DFT results

[r²SCAN] interstitially incorporated O2 molecule in amorphous InGaZnO4 prepared by melt quenching at 3 K/ps, charge 0, as a triplet O2 molecule, with O bonded to In at 2.58 Å, and O bonded to no metal (remark: a learned potential made the glass): length of the O-O bond = 1.214 Å, highest harmonic wavenumber of the defect with the host atoms frozen = 1480 1/cm, mean Bader charge on those oxygen atoms = -0.10 e
[r²SCAN] O interstitial in amorphous In-Zn-O (In:Zn = 1:3), charge 0, as a peroxide ion, with O bonded to Zn at 1.98 Å, In at 2.18 Å, and O bonded to Zn at 1.94 Å, Zn at 2.08 Å, In at 2.27 Å (remark: a learned potential made the glass): length of the O-O bond = 1.475 Å, highest harmonic wavenumber of the defect with the host atoms frozen = 871 1/cm, mean Bader charge on those oxygen atoms = -0.71 e
[r²SCAN] molecular O2 at an interstitial site in a-In-Ga-O (In:Ga atomic ratio 2:1), charge -1, as a superoxide ion, with O bonded to Ga at 2.16 Å, and O bonded to In at 2.31 Å (remark: a learned potential made the glass): length of the O-O bond = 1.318 Å, highest harmonic wavenumber of the defect with the host atoms frozen = 1206 1/cm, mean Bader charge on those oxygen atoms = -0.40 e
[r²SCAN] O interstitial in amorphous In-Ga-Zn-O (In:Ga:Zn = 4:1:1), charge 0, as a peroxide ion, with O bonded to Zn at 2.04 Å, In at 2.20 Å, In at 2.46 Å, and O bonded to In at 2.10 Å, In at 2.35 Å (remark: a learned potential made the glass): length of the O-O bond = 1.516 Å, highest harmonic wavenumber of the defect with the host atoms frozen = 833 1/cm, mean Bader charge on those oxygen atoms = -0.71 e
[r²SCAN] O interstitial in amorphous In-Ga-Zn-O (In:Ga:Zn = 2:1:3), charge 0, as a peroxide ion, with O bonded to Zn at 1.99 Å, Zn at 2.01 Å, Zn at 2.41 Å, and O bonded to Zn at 2.05 Å, Zn at 2.18 Å, In at 2.27 Å (remark: a learned potential made the glass): length of the O-O bond = 1.501 Å, highest harmonic wavenumber of the defect with the host atoms frozen = 827 1/cm, mean Bader charge on those oxygen atoms = -0.71 e
[r²SCAN] an interstitial O2 molecule in amorphous In-Ga oxide (In:Ga = 3:1), charge -1, as a superoxide ion, with O bonded to In at 2.50 Å, and O bonded to In at 2.18 Å (remark: a learned potential made the glass; in a larger cell the conduction band may take its electrons): length of the O-O bond = 1.320 Å, highest harmonic wavenumber of the defect with the host atoms frozen = 1168 1/cm, mean Bader charge on those oxygen atoms = -0.39 e
[r²SCAN] molecular O2 at an interstitial site in a-In-Ga-O (In:Ga atomic ratio 1:1), charge 0, as a triplet O2 molecule, with O bonded to In at 2.43 Å, and O bonded to In at 2.42 Å (remark: a learned potential made the glass): length of the O-O bond = 1.213 Å, highest harmonic wavenumber of the defect with the host atoms frozen = 1490 1/cm, mean Bader charge on those oxygen atoms = -0.09 e
[r²SCAN] interstitial O in amorphous In-Ga oxide (In:Ga = 1:5), charge 0, as a peroxide ion, with O bonded to Ga at 1.97 Å, Ga at 2.01 Å, and O bonded to Ga at 1.92 Å, Ga at 2.02 Å (remark: a learned potential made the glass): length of the O-O bond = 1.447 Å, highest harmonic wavenumber of the defect with the host atoms frozen = 978 1/cm, mean Bader charge on those oxygen atoms = -0.70 e
[r²SCAN] interstitial O2 molecule in a-InGaZnO of composition In:Ga:Zn = 10:1:1, charge 0, as a triplet O2 molecule, with O bonded to Zn at 2.49 Å, and O bonded to no metal (remark: a learned potential made the glass): length of the O-O bond = 1.207 Å, highest harmonic wavenumber of the defect with the host atoms frozen = 1552 1/cm, mean Bader charge on those oxygen atoms = -0.07 e
[r²SCAN] self-trapped holes (a peroxide at charge +2) in amorphous In-Zn oxide (In:Zn = 1:5), charge +2, as a peroxide ion, with O bonded to Zn at 2.00 Å, Zn at 2.00 Å, Zn at 2.08 Å, and O bonded to Zn at 2.09 Å, Zn at 2.14 Å, Zn at 2.41 Å (remark: a learned potential made the glass; the holes would rather be in the valence band): length of the O-O bond = 1.516 Å, highest harmonic wavenumber of the defect with the host atoms frozen = 795 1/cm, mean Bader charge on those oxygen atoms = -0.71 e
[r²SCAN] O interstitial in amorphous In-Ga-Zn-O (In:Ga:Zn = 5:1:6), charge 0, as a peroxide ion, with O bonded to Ga at 1.88 Å, In at 2.37 Å, and O bonded to Zn at 2.01 Å, Zn at 2.12 Å, In at 2.36 Å (remark: a learned potential made the glass): length of the O-O bond = 1.519 Å, highest harmonic wavenumber of the defect with the host atoms frozen = 828 1/cm, mean Bader charge on those oxygen atoms = -0.73 e
[r²SCAN] molecular O2 at an interstitial site in a-Ga-Zn-O (Ga:Zn atomic ratio 2:1), charge 0, as a triplet O2 molecule, with O bonded to Zn at 2.34 Å, and O bonded to no metal (remark: a learned potential made the glass): length of the O-O bond = 1.208 Å, highest harmonic wavenumber of the defect with the host atoms frozen = 1557 1/cm, mean Bader charge on those oxygen atoms = -0.06 e
[r²SCAN] interstitial O2 molecule in a-InGaZnO of composition In:Ga:Zn = 1:1:2, total charge 0, triplet O2 configuration, both O atoms without bonds to metal atoms (remark: a learned potential made the glass): length of the O-O bond = 1.207 Å, highest harmonic wavenumber of the defect with the host atoms frozen = 1576 1/cm, mean Bader charge on those oxygen atoms = -0.04 e
[r²SCAN] interstitial O2 molecule in a-InGaZnO of composition In:Ga:Zn = 2:3:1, total charge 0, triplet O2 configuration, both O atoms without bonds to metal atoms (remark: a learned potential made the glass): length of the O-O bond = 1.209 Å, highest harmonic wavenumber of the defect with the host atoms frozen = 1541 1/cm, mean Bader charge on those oxygen atoms = -0.07 e